{"formula": "nitrogen substituting for oxygen near the interface of amorphous SiO2 on amorphous InGaZnO4, model 2", "case": "depth in a-InGaZnO4 = 3.5 Å, relative to interface 1", "xc": "TASK", "remark": "one site in one model; one charge is only metastable; the glass itself may hold the carrier; the defect moves or rebonds away from this site; includes a wider rearrangement of the stack; an unsure charge correction; the same calculation in HSE06 missed its lab check", "(+7/+5) charge transition level above the VBM of amorphous InGaZnO4 [eV]": -0.90}